* Ag2PbGeS4 (#12): revPBE (remark: doubtful: it includes the strain energy of another functional's geometry) formation energy -0.10 eV per atom; vs expt.: Ag2PbGeS4 (phase not stated): formation enthalpy -303.6 kJ/mol, or -0.3933 eV/atom (298 K, saturated solid solution based on the compound, extrapolated from 240-290 C, EMF)